{"compound": "Mg2Au2Ag", "space_group": "P4/mbm", "method": "HSE06", "remark": "doubtful: it includes the strain energy of another functional's geometry", "E_f [eV per atom]": -0.41}